First-principles data

formula; symmetry; case; functional; surface energy per unit area [J/m^2]
Ga6P5Sb; Cm; (010) slab, 5.9 Å film; HSE; 0.92
RuNi; P3m1; (11-20) slab, 5.2 Å film; GGA-PBEsol; 3.11